Calculated properties

The point defect Al_{W} in WO₃ in P2₁/c was studied in HSE06 hybrid DFT (remark: the host's gap is unsure), where its ε(+3/+2) − Ev equals 0.51 eV and its Ec − ε(+3/+2) equals 2.60 eV.